First-principles data

freestanding (101)-oriented tetragonal Hf0.5Zr0.5O2 (P42/nmc) thin film with a thickness of 8 cation layers, bare slab with cations ordered in alternating Hf and Zr planes, Miller indices for a 3.6 × 3.6 × 5.2 Å cell; r2SCAN on r2SCAN+rVV10 geometries (remark: not checked against measurements); surface energy γ (mean of both faces): 1.28 J/m^2; energy with respect to the bulk monoclinic (P21/c) phase: 338.8 meV per cation; energy of the parent bulk crystal relative to the bulk monoclinic (P21/c) phase: 114.1 meV per cation; size of the vacuum-level shift from one face to the other: 0.02 eV
a shorted capacitor of tetragonal (P4mm) PbTiO3 (001) between SrO-ended SrRuO3(001) electrodes, 17 cation planes thick, ending in TiO2, cubic perovskite SrRuO3 strained to fit the film, abrupt single-domain model, with Al in place of all the outermost cations at its top interface, polarized toward the top interface; TASK on r2SCAN+rVV10 geometries (remark: the same calculation in HSE06 missed its lab check; carriers spilled into the film in r2SCAN+rVV10, so barriers and fields reflect a pinned band edge, not the interface); n-type Schottky barrier with polarisation pointing away from the interface: 2.45 eV; electron barrier height for polarization directed toward the interface: 1.31 eV; hole barrier Φh at the interface with negative bound polarization charge: 0.07 eV; φBp at the interface where P points from the film into the electrode: 1.21 eV
AlI2_ads on molybdenum (321); r2SCAN+rVV10//rev-vdW-DF2 (remark: the same calculation in rev-vdW-DF2 missed its lab check; a bond is so stretched that an adsorbate may be little more than its pieces; some starts fell apart, so it may be short-lived); ΔEf (vs. Al(s), HI(g), H2(g)): -4.84 eV
amorphous oxide of In and Zn in the atomic ratio 1:1, In atom (neighbours O at 2.16, 2.20, 2.22, 2.23 and 2.23 Å; H at 1.90 Å; nearest metal In at 3.19 Å; 1.9 Å from the defect) at an O vacancy holding two H (charge 0; as two H on metals; the missing O was bonded to 4 In; nearest metals In at 2.1 Å, In at 2.1 Å, In at 2.3 Å, In at 2.5 Å and In at 3.5 Å); LAK ΔSCF on r2SCAN geometries (remark: not checked against measurements; a learned potential made the glass; includes a lasting rearrangement of the glass); XPS chemical shift ΔEb of the In 3d level relative to its mean in the defect-free film: 0.15 eV
the aqueous cleavage of the In-N bond of In(OH)F(H2O)-NHIn(OH)2(H2O) (a cluster model of InN) by OH⁻, 3 further explicit waters, etchant at 1 mol/L, hydrolysis; ωB97M-V/SMD//B3LYP-D4 (remark: this method missed its lab check; the metal has fewer neighbors than in many solids, so may react far more easily than its film; the metal may hold too few waters; ωB97M-V's barriers on metals are below measured ones; forms with a further bridge, which can be much lower, were left out); Gibbs free energy barrier at 25 °C (largest rise from the reactants or any preceding minimum): 60.4 kJ/mol; log10(k_Eyring/s⁻¹) per bond at 25 °C with 1 mol/L etchant: 2.2
gaseous Ir(CO)(N2), name: carbonyl(dinitrogen)iridium; binary-encounter-Bethe (BEB) theory on Hartree-Fock orbitals with an ωB97M-V threshold (remark: not checked against measurements; Hartree-Fock's electronic state may differ from DFT's); total electron ionization cross section at 10 eV: 0.274 Å²; total electron ionization cross section at 12 eV: 1.07 Å²; total electron ionization cross section at 15 eV: 2.38 Å²; total electron ionization cross section at 20 eV: 4.33 Å²; total electron ionization cross section at 30 eV: 7.67 Å²; total electron ionization cross section at 50 eV: 10.5 Å²
c-silicon, complex of a substitutional carbon atom and a substitutional antimony atom, charge 0, spin 1/2, about C3v symmetry, nucleus: Si with 4 Si at 2.35 to 2.37 Å, 3.49 Å from the atom with the most spin, mean of 3 alike; PBEsol on HSE06 geometries; net spin within the atom's Voronoi cell: 0.015 electrons
aqueous cleavage of the Ge-S bond of Ge(OH)3-SGeH3 (a cluster model of sulfur-passivated germanium) by acid hydrolysis with H3O⁺, 3 additional explicit H₂O, etchant at 1 mol L⁻¹, associative reaction path; ωB97M-V/SMD//B3LYP-D4 (remark: this method missed its lab check; the change with temperature is unreliable; probably too high, as the hydronium must stay beside the bond); Gibbs free energy barrier at 80 °C (largest rise from the reactants or any preceding minimum): 116.1 kJ/mol; log10(k_Eyring/s⁻¹) per bond at 80 °C with 1 mol/L etchant: -4.3; Gibbs free energy barrier at 160 °C (largest rise from the reactants or any preceding minimum): 133.5 kJ/mol; log10(k_Eyring/s⁻¹) per bond at 160 °C with 1 mol/L etchant: -3.1
the gas-phase ion-pair formation e⁻ + TiCl2(NH2)2 → TiCl(NH2)2⁺ + Cl⁻ + e⁻; r2SCAN-D4//ωB97X-D3(BJ) (remark: not checked against measurements); 0 K thermochemical limit for the reaction: 7.92 eV
C-type dysprosium oxide, tantalum-for-dysprosium substitution, substitutional on Wyckoff letter d (multiplicity 24), surrounded by 6 oxygen atoms averaging 2.28 Å away; r2SCAN (remark: the spin is unsure); number of unpaired non-4f electrons (q = +2): 0.0; number of unpaired non-4f electrons (q = +1): 1; number of unpaired non-4f electrons (q = 0): 0.0; number of unpaired non-4f electrons (q = -1): 1
substitutional N on the O site in amorphous In-Ga-O (In:Ga = 1:2), O site originally coordinated by four Ga atoms at 1.88, 1.94, 2.03 and 2.07 Å; HISS (remark: a learned potential made the glass; not checked against measurements, and a related check on crystals missed; a single hole may be bound too weakly; one site in one model); (+/0) level's depth below the conduction band minimum: 1.30 eV; (0/-) level's depth below the conduction band minimum: 1.60 eV; (+/0) level relative to the valence band maximum: 2.70 eV; (0/-) level relative to the valence band maximum: 2.41 eV
an intermediate of the gas-phase ligand exchange NbCl5 + AlH3 → NbHCl4 + AlH2Cl, singlet, with both the old and the new bonds; ωB97X-D3(BJ); S − ΣS(free reactants) at 298 K, 1 bar: -143.1 J/(mol K); additional inter-reactant Nb–Al bond distance: 3.09 Å; Mayer bond order for the additional inter-reactant Nb-Al bond: 0.23; sum of Hirshfeld atomic charges Σq over the fragment from reactant 1: 0.08 e